Computed values

The Ga-Cl pair (Ga_Zr–Cl_O) in monoclinic zirconia (charge +1, spin 1/2, on the O site with 3 Zr at a mean 2.09 Å, about C1 symmetry, nucleus: O with 1 Ga at 2.07 Å and 3 Zr at 2.26 to 2.30 Å, 2.63 Å from the atom with the most spin) was studied in HSE06 (remark: this charge is never the stable one), where its isotropic hyperfine interaction with the oxygen-17 nucleus equals -1.56 MHz, its electron–nuclear dipolar coupling constant T for ¹⁷O (A∥ = A_iso + 2T) equals -3.72 MHz, its eQV_zz/h at the ¹⁷O nucleus equals -2.42 MHz, its nuclear quadrupole coupling asymmetry η equals 0.28, its Voronoi spin population of the atom equals 0.019 electrons and its p-projected spin magnetization within the atom's PAW sphere equals 0.018 electrons.

Within r²SCAN on HSE06 geometries, the C-C pair (C_O–C_O) in corundum (alumina) (charge -1, spin 1/2, about C1 symmetry, nucleus: O with 4 Al at 1.87 to 1.93 Å, 2.81 Å from the atom with the most spin) (remark: in a test radical the isotropic part was over 25% off the all-electron value) is found to have an isotropic hyperfine interaction with the oxygen-17 nucleus of -12.1 MHz and an electron–nuclear dipolar coupling constant T for ¹⁷O (A∥ = A_iso + 2T) of -2.76 MHz.